DFT results

Within DFT-r2SCAN, substitutional N on the O site in amorphous Ga-Zn-O (Ga:Zn = 1:5) (q = 0, d(N–Ga) = 1.85 Å, d(N–Zn) = 1.92, 1.97 Å) (remark: a learned potential made the glass) is found to have an atoms-in-molecules (AIM) charge on that nitrogen atom of -1.15 e.
N_O in amorphous In-Ga-Zn-O (In:Ga:Zn = 2:1:2) (charge q = 0, N bound to two Ga atoms at 1.87 and 1.89 Å and one Zn atom at 1.95 Å) was studied in DFT-r2SCAN (remark: a learned potential made the glass), where its atoms-in-molecules (AIM) charge on that nitrogen atom equals -1.20 e.
N_O in amorphous In-Ga-Zn-O (In:Ga:Zn = 2:2:1) (q = 0, d(N–Ga) = 1.85 Å, d(N–In) = 2.12, 2.15 Å) was studied in DFT-r2SCAN (remark: a learned potential made the glass), where its atoms-in-molecules (AIM) charge on that nitrogen atom equals -1.12 e.
nitrogen incorporated in place of oxygen in the amorphous In2O3 network (charge 0, with N bonded to In at 2.15 Å, In at 2.18 Å, In at 2.21 Å, In at 2.61 Å) was studied in DFT-r2SCAN (remark: a learned potential made the glass), where its atoms-in-molecules (AIM) charge on that nitrogen atom equals -1.14 e.
N on O's site in amorphous In-Ga-Zn oxide (In:Ga:Zn = 1:3:2) (charge 0, with N bonded to Ga at 1.87 Å, Ga at 1.93 Å, Zn at 1.93 Å) was studied in DFT-r2SCAN (remark: a learned potential made the glass), where its atoms-in-molecules (AIM) charge on that nitrogen atom equals -1.20 e.
Within DFT-r2SCAN, N_O in amorphous In-Ga-Zn-O (In:Ga:Zn = 5:1:6) (q = 0, d(N–Zn) = 1.93 Å, d(N–In) = 2.07, 2.12 Å) (remark: a learned potential made the glass) is found to have an atoms-in-molecules (AIM) charge on that nitrogen atom of -1.10 e.
substitutional N on the O site in amorphous Ga-Zn-O (Ga:Zn = 2:1) (charge q = 0, N bound to two Ga atoms at 1.89 and 1.90 Å and one Zn atom at 2.00 Å) was studied in DFT-r2SCAN (remark: a learned potential made the glass), where its atoms-in-molecules (AIM) charge on that nitrogen atom equals -1.19 e.
N on O's site in amorphous In-Ga-Zn oxide (In:Ga:Zn = 1:2:1) (charge 0, with N bonded to Ga at 1.86 Å, Ga at 1.93 Å, In at 2.20 Å) was studied in DFT-r2SCAN (remark: a learned potential made the glass), where its atoms-in-molecules (AIM) charge on that nitrogen atom equals -1.19 e.
nitrogen incorporated in place of oxygen in the amorphous InGaZnO4 network (q = 0, d(N–Ga) = 1.90 Å, d(N–In) = 2.16, 2.19 Å) was studied in DFT-r2SCAN (remark: a learned potential made the glass), where its atoms-in-molecules (AIM) charge on that nitrogen atom equals -1.09 e.
nitrogen incorporated in place of oxygen in the amorphous Ga2O3 network (defect of charge 0, nitrogen–gallium bonds 1.92, 1.93 and 1.99 Å long) was studied in DFT-r2SCAN (remark: a learned potential made the glass), where its atoms-in-molecules (AIM) charge on that nitrogen atom equals -1.16 e.
substitutional N on the O site in amorphous In-Ga-O (In:Ga = 2:1) (charge q = 0, N bound to two Ga atoms at 1.94 and 1.97 Å and one In atom at 2.30 Å) was studied in DFT-r2SCAN (remark: a learned potential made the glass), where its atoms-in-molecules (AIM) charge on that nitrogen atom equals -1.17 e.
substitutional N on the O site in amorphous In-Zn-O (In:Zn = 1:1) (charge q = 0, N bound to two Zn atoms at 1.87 and 1.89 Å and one In atom at 2.11 Å) was studied in DFT-r2SCAN (remark: a learned potential made the glass), where its atoms-in-molecules (AIM) charge on that nitrogen atom equals -1.11 e.